Calculated properties

Sn4Bi [P21/c] by r2SCAN+rVV10 → permittivity at 633 nm (ε1) -35, permittivity at 633 nm (ε2) 20
ZrIrPdZn [I-4m2] by DFT (r2SCAN) → permittivity at 633 nm (ε1) 5.8, permittivity at 633 nm (ε2) 22
cubic Al$_4$Pt$_4$Sr$_3$ [I-43m, #217] by DFT (r2SCAN) → permittivity at 633 nm (ε1) -0.02, permittivity at 633 nm (ε2) 23
Sc3Cu4Ga2 [C2/m] by DFT (r2SCAN) → permittivity at 633 nm (ε1) -8.0, permittivity at 633 nm (ε2) 12
orthorhombic AlGaZr [Pnma, #62] by DFT (r2SCAN) → permittivity at 633 nm (ε1) 4.5, permittivity at 633 nm (ε2) 24
Y2PdGe [Amm2] by DFT (r2SCAN) → permittivity at 633 nm (ε1) 3.9, permittivity at 633 nm (ε2) 17
Sc2AsS [R-3m] by DFT (r2SCAN) → permittivity at 633 nm (ε1) 5.3, permittivity at 633 nm (ε2) 5.3
trigonal Sn$_2$Cs$_3$I$_9$ [P-3m1, #164] by r2SCAN+rVV10 → permittivity at 633 nm (ε1) 3.6, permittivity at 633 nm (ε2) 1.3